Simulation summary

We ran r2SCAN with HSE06 band edges on an Y substitutional on Ba in BaMo3O10 [P2_1/c] (remark: further charges may be stable) and found that its unpaired electrons (charge +1) is 0.00 and its unpaired electrons (charge 0) is 1.